According to DFT-PBEsol, orthorhombic niobium tungsten molybdenum silicide (NbWMoSi6) (space group Imm2, no. 44) has a calculated electronic band gap of 0.0 eV.
According to r²SCAN+rVV10, RbCuVN2 (space group P-4m2) has a magnetic moment of 0.2 μB/atom.